Computed values

At the hybrid DFT (HSE06) level, a missing oxygen atom adjacent to lanthanum on the hafnium site in monoclinic HfO$_{2}$ [P2$_{1}$/c, no. 14] (charge +2, spin 1/2, on the O site with 3 Hf at a mean 2.08 Å, about C1 symmetry, nucleus: Hf with 7 O at 2.04 to 2.21 Å, 2.19 Å from the atom with the most spin) shows a net unpaired spin inside the atomic Voronoi polyhedron of -0.010 electrons, a site-projected net spin of p character (PAW sphere) of -0.001 electrons and a N$_{d}$↑ − N$_{d}$↓ in the atom's PAW sphere of -0.010 electrons.
According to r²SCAN on HSE06 geometries, a germanium-vacancy complex in Si (charge +1, spin 1/2, about Cs symmetry, nucleus: Si with 3 Si at 2.34 to 2.37 Å and 1 Ge at 2.40 Å, 5.99 Å from the atom with the most spin) (remark: sensitive to the k-mesh) has a net unpaired spin inside the atomic Voronoi polyhedron of 0.031 electrons.